Computed values

* hydroxylated monoclinic HfO2(001), with 7.6 bridging OH per nm², then modified (OH replaced by F: 0.9 per nm²), recoil ejection of F from the surface, single trajectory, F bonded to 2 Hf atoms of the slab and 0.60 Å lower than the highest atom, given 9.518 eV of kinetic energy along the outward normal, 1.06 nm² supercell, T = 0 K: r²SCAN molecular dynamics (remark: the fragment may still share charge with the slab where its flight was stopped) F_restoring on F at t = 5.58 fs 2.81 eV/Å, F_restoring on F at t = 11.61 fs 2.82 eV/Å, F_restoring on F at t = 17.13 fs 2.27 eV/Å, F_restoring on F at t = 24.39 fs 1.57 eV/Å, F_restoring on F at t = 32.31 fs 1.13 eV/Å, F_restoring on F at t = 39.35 fs 0.91 eV/Å
* initially bare cubic TaN(100), then modified (N replaced by 3 F: 2.6 per nm²), recoil ejection of F from the surface, single trajectory, topmost F bonded to 1 surface Ta atom and given 6.487 eV of kinetic energy along the outward normal, 0.77 nm² supercell, T = 0 K: r²SCAN molecular dynamics (remark: the fragment may still share charge with the slab where its flight was stopped) F_restoring on F at t = 6.93 fs 3.71 eV/Å, F_restoring on F at t = 15.22 fs 2.79 eV/Å, F_restoring on F at t = 23.66 fs 1.73 eV/Å, F_restoring on F at t = 35.86 fs 0.77 eV/Å, F_restoring on F at t = 49.9 fs 0.38 eV/Å